Calculated properties

[PBEsol (partly with r²SCAN force constants) + T-matrix and Boltzmann transport] rhombohedral indium gallium zinc oxide (R3m, rhombohedral), Se_O, 1×10²⁰ cm⁻³ neutral defects on Ga1Zn3-coordinated oxygen sites of the ordered structure (remark: the same calculation in r2SCAN missed its lab check; the real, disordered material conducts heat much less well): mode-averaged phonon-defect scattering rate at ν = 0.5 THz = 0.016 ns⁻¹, mode-averaged phonon-defect scattering rate at ν = 1 THz = 0.41 ns⁻¹, mode-averaged phonon-defect scattering rate at ν = 1.5 THz = 5.1 ns⁻¹, mode-averaged phonon-defect scattering rate at ν = 2 THz = 120 ns⁻¹, mode-averaged phonon-defect scattering rate at ν = 3 THz = 65 ns⁻¹, mode-averaged phonon-defect scattering rate at ν = 4 THz = 64 ns⁻¹
[PBEsol (partly with r²SCAN force constants) + T-matrix and Boltzmann transport] 4H-SiC (P63mc), Hf on Si's site, 4H polytype, quasi-cubic (k) Si site, neutral, 1e20 defects/cm³ (remark: the same calculation in r2SCAN missed its lab check; from a small supercell, whose images affect the defect strongly): mode-averaged phonon-defect scattering rate at ν = 2 THz = 7.0 ns⁻¹, mode-averaged phonon-defect scattering rate at ν = 3 THz = 490 ns⁻¹, mode-averaged phonon-defect scattering rate at ν = 4 THz = 300 ns⁻¹, mode-averaged phonon-defect scattering rate at ν = 6 THz = 74 ns⁻¹, mode-averaged phonon-defect scattering rate at ν = 8 THz = 78 ns⁻¹, mode-averaged phonon-defect scattering rate at ν = 12 THz = 75 ns⁻¹
[HSE06 (partly with r²SCAN force constants) + T-matrix and Boltzmann transport] bixbyite indium(III) oxide (Ia-3, cubic), Pd_In, In site with S6 symmetry, charge state +1, free-carrier scattering neglected, defect concentration 1 × 10²⁰ cm⁻³ (remark: the same calculation in r2SCAN missed its lab check on dopants that give free carriers; the defect's scattering is probably a little low): mode-averaged phonon-defect scattering rate at ν = 0.5 THz = 0.015 ns⁻¹, mode-averaged phonon-defect scattering rate at ν = 1 THz = 0.21 ns⁻¹, mode-averaged phonon-defect scattering rate at ν = 1.5 THz = 0.94 ns⁻¹, mode-averaged phonon-defect scattering rate at ν = 2 THz = 2.8 ns⁻¹, mode-averaged phonon-defect scattering rate at ν = 3 THz = 21 ns⁻¹, mode-averaged phonon-defect scattering rate at ν = 4 THz = 35 ns⁻¹
[r²SCAN + T-matrix and Boltzmann transport] corundum-type gallium(III) oxide, Sn_Ga, q = +1, defect density 1×10²⁰ cm⁻³, without phonon-carrier scattering (remark: this method missed its lab check on dopants that give free carriers; the defect's scattering is probably a little low): mode-averaged phonon-defect scattering rate at ν = 1.5 THz = 0.24 ns⁻¹, mode-averaged phonon-defect scattering rate at ν = 2 THz = 0.88 ns⁻¹, mode-averaged phonon-defect scattering rate at ν = 3 THz = 8.0 ns⁻¹, mode-averaged phonon-defect scattering rate at ν = 4 THz = 37 ns⁻¹, mode-averaged phonon-defect scattering rate at ν = 6 THz = 23 ns⁻¹, mode-averaged phonon-defect scattering rate at ν = 8 THz = 54 ns⁻¹
[PBEsol (partly with r²SCAN force constants) + T-matrix and Boltzmann transport] wurtzite gallium nitride, Sr_Ga, q = -1, defect density 1×10²⁰ cm⁻³, without phonon-carrier scattering (remark: the same calculation in r2SCAN missed its lab check on dopants that give free carriers; the defect's scattering is probably a little low; from a small supercell, whose images affect the defect strongly): mode-averaged phonon-defect scattering rate at ν = 1 THz = 0.34 ns⁻¹, mode-averaged phonon-defect scattering rate at ν = 1.5 THz = 2.3 ns⁻¹, mode-averaged phonon-defect scattering rate at ν = 2 THz = 15 ns⁻¹, mode-averaged phonon-defect scattering rate at ν = 3 THz = 190 ns⁻¹, mode-averaged phonon-defect scattering rate at ν = 4 THz = 63 ns⁻¹, mode-averaged phonon-defect scattering rate at ν = 6 THz = 40 ns⁻¹
[PBEsol (partly with r²SCAN force constants) + T-matrix and Boltzmann transport] cubic diamond (carbon), Zn_i, q = +2, defect density 1×10²⁰ cm⁻³, without phonon-carrier scattering (remark: the same calculation in r2SCAN missed its lab check on dopants that give free carriers; from a small supercell, whose images affect the defect strongly): mode-averaged phonon-defect scattering rate at ν = 4 THz = 1300 ns⁻¹, mode-averaged phonon-defect scattering rate at ν = 6 THz = 92 ns⁻¹, mode-averaged phonon-defect scattering rate at ν = 8 THz = 67 ns⁻¹, mode-averaged phonon-defect scattering rate at ν = 12 THz = 210 ns⁻¹, mode-averaged phonon-defect scattering rate at ν = 16 THz = 260 ns⁻¹, mode-averaged phonon-defect scattering rate at ν = 24 THz = 200 ns⁻¹
[HSE06 (partly with r²SCAN force constants) + T-matrix and Boltzmann transport] 2H-aluminum nitride, S_N, q = +1, defect density 1×10²⁰ cm⁻³, without phonon-carrier scattering (remark: the same calculation in r2SCAN missed its lab check on dopants that give free carriers; the defect's scattering is probably a little low): mode-averaged phonon-defect scattering rate at ν = 2 THz = 0.21 ns⁻¹, mode-averaged phonon-defect scattering rate at ν = 3 THz = 1.6 ns⁻¹, mode-averaged phonon-defect scattering rate at ν = 4 THz = 10 ns⁻¹, mode-averaged phonon-defect scattering rate at ν = 6 THz = 160 ns⁻¹, mode-averaged phonon-defect scattering rate at ν = 8 THz = 97 ns⁻¹, mode-averaged phonon-defect scattering rate at ν = 12 THz = 79 ns⁻¹
[r²SCAN + T-matrix and Boltzmann transport] zincblende indium arsenide (F-43m, cubic), Sn_As, q = -1, defect density 1×10²⁰ cm⁻³, without phonon-carrier scattering (remark: this method missed its lab check on dopants that give free carriers; the defect's scattering is probably a little low; the host's gap nearly or wholly closes in this functional): mode-averaged phonon-defect scattering rate at ν = 0.5 THz = 0.047 ns⁻¹, mode-averaged phonon-defect scattering rate at ν = 1 THz = 2.3 ns⁻¹, mode-averaged phonon-defect scattering rate at ν = 1.5 THz = 67 ns⁻¹, mode-averaged phonon-defect scattering rate at ν = 2 THz = 34 ns⁻¹
[HSE06 (partly with r²SCAN force constants) + T-matrix and Boltzmann transport] zinc-blende GaAs (F-43m), Sr on Ga's site, charge -1, Sr relaxed off the site, no free-carrier scattering, 1e20 defects/cm³ (remark: the same calculation in r2SCAN missed its lab check on dopants that give free carriers; the defect's scattering is probably a little low; from a small supercell, whose images affect the defect strongly): mode-averaged phonon-defect scattering rate at ν = 0.5 THz = 0.28 ns⁻¹, mode-averaged phonon-defect scattering rate at ν = 1 THz = 69 ns⁻¹, mode-averaged phonon-defect scattering rate at ν = 1.5 THz = 92 ns⁻¹, mode-averaged phonon-defect scattering rate at ν = 2 THz = 93 ns⁻¹, mode-averaged phonon-defect scattering rate at ν = 3 THz = 64 ns⁻¹, mode-averaged phonon-defect scattering rate at ν = 4 THz = 30 ns⁻¹
[HSE06 (partly with r²SCAN force constants) + T-matrix and Boltzmann transport] diamond-cubic germanium (Fd-3m, cubic), W_Ge, charge q = 0, 2S = 2, n_def = 1×10²⁰ cm⁻³ (remark: the same calculation in r2SCAN missed its lab check; leaves out scattering by the defect's spin or reorientation; from a small supercell, whose images affect the defect strongly): mode-averaged phonon-defect scattering rate at ν = 0.5 THz = 0.064 ns⁻¹, mode-averaged phonon-defect scattering rate at ν = 1 THz = 1.4 ns⁻¹, mode-averaged phonon-defect scattering rate at ν = 1.5 THz = 17 ns⁻¹, mode-averaged phonon-defect scattering rate at ν = 2 THz = 140 ns⁻¹, mode-averaged phonon-defect scattering rate at ν = 3 THz = 65 ns⁻¹, mode-averaged phonon-defect scattering rate at ν = 4 THz = 18 ns⁻¹
[HSE06 (partly with r²SCAN force constants) + T-matrix and Boltzmann transport] sapphire (aluminum oxide), Sb_Al, q = +2, defect density 1×10²⁰ cm⁻³, without phonon-carrier scattering (remark: the same calculation in r2SCAN missed its lab check on dopants that give free carriers; the defect's scattering is probably a little low): mode-averaged phonon-defect scattering rate at ν = 2 THz = 1.3 ns⁻¹, mode-averaged phonon-defect scattering rate at ν = 3 THz = 10 ns⁻¹, mode-averaged phonon-defect scattering rate at ν = 4 THz = 66 ns⁻¹, mode-averaged phonon-defect scattering rate at ν = 6 THz = 210 ns⁻¹, mode-averaged phonon-defect scattering rate at ν = 8 THz = 130 ns⁻¹, mode-averaged phonon-defect scattering rate at ν = 12 THz = 160 ns⁻¹
[r²SCAN + T-matrix and Boltzmann transport] c-boron nitride, Al_i, q = +3, defect density 1×10²⁰ cm⁻³, without phonon-carrier scattering (remark: this method missed its lab check on dopants that give free carriers; the defect's scattering is probably a little low): mode-averaged phonon-defect scattering rate at ν = 3 THz = 0.56 ns⁻¹, mode-averaged phonon-defect scattering rate at ν = 4 THz = 1.9 ns⁻¹, mode-averaged phonon-defect scattering rate at ν = 6 THz = 13 ns⁻¹, mode-averaged phonon-defect scattering rate at ν = 8 THz = 67 ns⁻¹, mode-averaged phonon-defect scattering rate at ν = 12 THz = 360 ns⁻¹, mode-averaged phonon-defect scattering rate at ν = 16 THz = 300 ns⁻¹